{"compound": "cubic ordered Ga0.875Al0.125As", "space_group": "F-43m", "system": "gallium-site lanthanum, atomically ordered alloy, substitution at the 4a Wyckoff site, 4 neighbouring As atoms, average site–As distance 2.46 Å", "method": "DD-RSH-CAM", "nearest-neighbour La–As distance, charge state 0 [Å]": 2.77, "La displacement from the ideal lattice site, charge state 0 [Å]": 1.10}